Simulation summary

## orthorhombic Co1 Fe2 Pd3 (Cmmm, orthorhombic)
r2SCAN meta-GGA results
3d orbital population per Fe atom (occupied states): 6.5
normalized first moment of the occupied Fe 3d projected density of states about E_F: -3.61 eV
3d orbital population per Co atom (occupied states): 7.7
normalized first moment of the occupied Co 3d projected density of states about E_F: -2.64 eV
4d orbital population per Pd atom (occupied states): 9.3
normalized first moment of the occupied Pd 4d projected density of states about E_F: -3.61 eV

## C26H38N6Ni (C2/m)
r2SCAN+rVV10 results
2p orbital population per C atom (occupied states): 2.9
normalized first moment of the occupied C 2p projected density of states about the VBM: -5.07 eV